HSE06-D3(BJ)//r²SCAN+rVV10 predicts that the reaction Br* + H* → HBr(g) (recombinative desorption) at two neighbouring atoms of a step's edge (Si-Br and Si-H) on H-covered 4H-SiC(000-1) with bilayer steps, apart from the reacting sites (A = 2.62 nm² per surface cell) (remark: r2SCAN+rVV10 missed its lab check on barriers; a spin crossing wasn't calculated; the saddle may be that of another motion) has a reaction barrier of 4.11 eV and a reverse reaction barrier relative to the adsorbed product state of 0.08 eV.

binary-encounter-Bethe (BEB) theory on Hartree-Fock orbitals with an ωB97M-V threshold gives gaseous WOCl2 (name: dichlorooxotungsten) (remark: not checked against measurements; Hartree-Fock's electronic state may differ from DFT's; a ground state's spin is unsure) a total electron-impact ionization cross section at 10 eV of 0.0630 Å², a total electron-impact ionization cross section at 12 eV of 0.218 Å², a total electron-impact ionization cross section at 15 eV of 1.04 Å², a total electron-impact ionization cross section at 20 eV of 3.69 Å², a total electron-impact ionization cross section at 30 eV of 7.32 Å² and a total electron-impact ionization cross section at 50 eV of 10.4 Å².